Computed values

Within r²SCAN, tetragonal LaPdBN (P4/nmm, No. 129) is found to have a volume per atom of 14.5 Å³/atom.
Within r²SCAN, orthorhombic Ca₂Al₂O₅ (Fmmm, No. 69) is found to have an electron effective mass for density of states calculations of 0.48 m₀, a N_C (300 K) of 8.4e+18 per cm³, a ΔE to next CB of 1.92 eV, an effective mass (holes) of 1.3 m₀, a valence-band density-of-states effective mass of 2.9 m₀ and an effective density of states for holes at room temperature of 1.3e+20 per cm³.
LiTl2MnCl6 (P-3m1) was studied in r²SCAN+U+rVV10, where its net magnetization equals 0.20 T and its spin polarization at the Fermi level equals 100 %.
orthorhombic K₂Ag₂GeSe₄ (Fddd, No. 70) was studied in r²SCAN+rVV10, where its E_f equals -0.73 eV atom⁻¹.